DFT results

## Sc₄Ir₂PdZn (R3̄m), neutral Pd antisite on the Zn site (PdZn), 32-atom supercell, elemental reference states
r²SCAN+SOC results
remark: doubtful: it includes the strain energy of another functional's geometry
formation enthalpy: -1.0 eV

## Ca₂Pt₃AuGe₄ (P4̄m2), neutral Ge monovacancy (VGe) (site 2 of 3), 30-atom supercell, elemental reference states
PBEsol results
formation enthalpy: 1.4 eV